- rhombohedral ordered PbS₀.₅Se₀.₅ (R-3m): PBE lowest optical phonon at the zone centre (negative if imaginary) 34.87 cm⁻¹
- orthorhombic TiGe₃O₈ (Cmmm), on the lattice of TiSi3O8: PBEsol lowest optical phonon at the zone centre (negative if imaginary) -98.42 cm⁻¹, mean electronic relative permittivity 4.725
- tetragonal Ni₂HgSi (P4/mmm): PET-OMat-S (machine-learned potential) lowest optical phonon at the zone centre (negative if imaginary) 56.52 cm⁻¹
- tetragonal Ba₂TiMoO₆ (P4/mmm): PET-MAD-S 1.6 (machine-learned potential) lowest optical phonon at the zone centre (negative if imaginary) 97.38 cm⁻¹